DFT results

- Ga<sub>2</sub>AlP<sub>2</sub>Bi in #119: r2SCAN0 computed band gap 1.39 eV
- Au<sub>4</sub>AgIn in #12, +1.6% uniaxial strain parallel to [001]: SCAN computed band gap 0.00 eV